Calculated properties

At the ωB97M-V/SMD//B3LYP-D4 level, the intermediate in the aqueous oxidation of the Si-Si bond of SiF3-SiH3 (a cluster model of silicon) by peracetic acid with HF (3 further explicit waters, etchant at 1 mol/L, its parts already together, multistep oxidation; at this point: adduct) shows a Si-Si Wiberg bond order (bond to the leaving group) of 0.87, a q_IAO(central Si) of 1.65 e, an IAO atomic charge on the departing Si atom of 0.29 e and a Wiberg bond order (WBO) of the new silicon–oxygen bond of 0.48.

According to ωB97M-V/SMD//B3LYP-D4, the transition state in the aqueous cleavage of the Si-Si bond of SiH(SiH3)2-SiH3 (a cluster model of silicon) by water (no further explicit waters, etchant at 1 mol/L, direct path with no adduct; at this point: Si-O forms, Si-Si breaks and H transfer) has a Si-Si Wiberg bond order (bond to the leaving group) of 0.30, a q_IAO(central Si) of 0.48 e, an IAO atomic charge on the departing Si atom of -0.14 e and a Wiberg bond index of the forming Si–O bond of 0.48.

According to ωB97M-V/SMD//B3LYP-D4, the second intermediate in the aqueous cleavage of the Si-Si bond of SiH2-Si on an edge of a ten-atom cage cut from silicon and capped with H, as on a (100) face (a cluster model of silicon) by HF (3 further explicit waters, etchant at 1 mol/L, associative path; at this point: with the bond broken and a new group on the center) has a Si-Si Wiberg bond order (bond to the leaving group) of 0.36, a q_IAO(central Si) of 0.79 e, an IAO atomic charge on the departing Si atom of -0.34 e and a Wiberg bond order (WBO) of the new silicon–fluorine bond of 0.48.

According to ωB97M-V/SMD//B3LYP-D4, the first transition state in the aqueous oxidation of the Si-Si bond of SiH(SiH3)(OH)-SiH3 (a cluster model of silicon) by peracetic acid with HF (3 further explicit waters, etchant at 1 mol/L, its parts already together, multistep oxidation; at this point: Si-O forms and H transfer) has a Si-Si Wiberg bond order (bond to the leaving group) of 0.97, a q_IAO(central Si) of 0.66 e, an IAO atomic charge on the departing Si atom of 0.37 e and a Wiberg bond index of the forming Si–O bond of 0.30.